{"compound": "Be₃CdO₄", "space_group": "Amm2", "method": "r²SCAN+rVV10", "remark": "doubtful: it includes the strain energy of another functional's geometry", "ΔEf [eV atom⁻¹]": -2.30}
{"compound": "ordered Si₁.₅Ge₀.₅C", "space_group": "P3m1", "method": "PET-OMat-S (machine-learned potential)", "remark": "doubtful: it includes the strain energy of another functional's geometry", "ΔEf [eV atom⁻¹]": 0.14}
{"compound": "Ti₇V", "space_group": "P6̄m2", "system": "+2% (0001) biaxial strain", "method": "GFN1-xTB (tight binding)", "energy difference ΔE with respect to the unstrained lattice [meV per atom]": 12.85, "avg. in-plane stress (+ = tension) [GPa]": 4.971}
{"compound": "HfMoN₂", "space_group": "P6̄m2", "system": "+2% biaxial (0001) strain at constant perpendicular cell length", "method": "GGA-PBEsol", "average nearest-neighbor distance [Å]": 2.209, "smallest first-neighbour distance of molybdenum [Å]": 2.187, "longest Mo bond length in the first coordination shell [Å]": 2.187}
{"compound": "8H-ZnS", "system": "+2% uniaxial strain parallel to [0001]", "method": "r²SCAN", "⟨ε⊥⟩ [%]": -0.470}
{"compound": "NiCoIn", "space_group": "P6₃/mmc", "system": "under 4 GPa", "method": "GGA-PBE", "(V − V0)/V0 [%]": -2.780}
{"compound": "ZnGa2GeO6", "space_group": "P-6m2", "method": "GGA-PBEsol", "ΔEf [eV atom⁻¹]": -1.58}
{"compound": "MnZnS2", "space_group": "P-3m1", "method": "PET-OMat-S (machine-learned potential)", "remark": "not the ground state", "mean atomic volume [A^3/atom]": 17.2}
{"compound": "SbSeBr", "space_group": "Pnma", "system": "using the SbSBr cell parameters", "method": "HSE06@PBE", "calculated E_gap [eV]": 1.58, "experimental value": "unstrained SbSeBr (Pnma): band gap 1.92 eV (single crystal, photoconductivity spectrum)"}
{"compound": "In4P3Sb", "space_group": "Amm2", "system": "+2.4% uniaxial strain along [010], other dimensions held", "method": "GGA-PBE", "energy difference ΔE with respect to the unstrained lattice [meV per atom]": 4.641, "uniaxial stress (tension positive) [GPa]": 2.119}
{"compound": "ZrP2", "space_group": "Pnma", "system": "-1% uniaxial strain along [010]", "method": "GGA-PBEsol", "remark": "doubtful: the average over energy may be far from the value at the Fermi level itself, and can even change the other way", "density of states N(E) averaged over approximately EF ± 0.4 eV [states/eV per atom]": 0.184}
{"compound": "ordered In₀.₈Ga₀.₂P₀.₂Sb₀.₈", "space_group": "Cm", "system": "+2% (010) biaxial strain", "method": "GGA-PBE", "mean atomic volume [A^3/atom]": 33.8}
{"compound": "ordered PbZr₀.₅Ti₀.₅O₃", "space_group": "Pmm2", "method": "GGA-PBEsol", "remark": "doubtful: the cell's symmetry or starting geometry may have kept it from a lower structure", "calculated lowest direct band-gap energy E_dir [eV]": 2.284}
{"compound": "Ga2CS", "space_group": "P3m1", "method": "PET-OMAD-S (machine-learned potential)", "Hill shear modulus [GPa]": 55.66, "Hill-averaged Young's modulus [GPa]": 138.3, "c11 [GPa]": 210.2, "c12 [GPa]": 62.40, "c13 [GPa]": 30.11, "c33 [GPa]": 155.8}
{"compound": "Pt₂Co₃Ni₃", "space_group": "P4mm", "method": "GGA-PBEsol", "density of states N(E) averaged over approximately EF ± 0.2 eV [states/eV per atom]": 1.161, "electron spin polarization in an energy window around EF [%]": -57.81, "highest spin moment of any atom [Bohr magnetons]": 1.766}
{"compound": "CaPbTi₂O₆", "space_group": "P4/mmm", "method": "GW (G₀W₀@PBE)", "calculated E_gap [eV]": 3.17}
{"compound": "AlTaO4", "space_group": "P-4m2", "system": "at 1.5 GPa", "method": "GGA-PBEsol", "calculated E_gap [eV]": 3.02}
{"compound": "Ta₂ZrCN₂", "space_group": "Cm", "method": "vdW-DF", "density of states N(E) averaged over approximately EF ± 0.4 eV [states/eV per atom]": 0.427}
{"compound": "HfVO4", "space_group": "Cmmm", "system": "+1.6% uniaxial strain along [100]", "method": "GGA-PBEsol", "mean atomic volume [A^3/atom]": 11.1}
{"compound": "MoGe", "space_group": "P6/mmm", "system": "using the FeGe cell parameters", "method": "AM05", "density of states N(E) averaged over approximately EF ± 0.2 eV [states/eV per atom]": 0.400}
{"compound": "YLuAl₂O₆", "space_group": "P2₁/c", "method": "GGA-PBEsol", "calculated lowest direct band-gap energy E_dir [eV]": 2.818}
{"compound": "SnTe₂", "system": "2D sheet", "method": "GGA-PBE", "remark": "without LO-TO splitting", "highest Γ-point phonon frequency [cm⁻¹]": 173}
{"compound": "LiC₁₂", "space_group": "P6/mmm", "system": "-1.2% uniaxial strain parallel to [11̄00]", "method": "vdW-DF-C09", "density of states N(E) averaged over approximately EF ± 0.4 eV [states/eV per atom]": 0.126}
{"compound": "Sn3ZnS4", "space_group": "P3m1", "method": "PW91", "remark": "doubtful: it relaxed to a cell whose proportions differ from the given one's by over 8%", "ΔEf [eV atom⁻¹]": -0.50}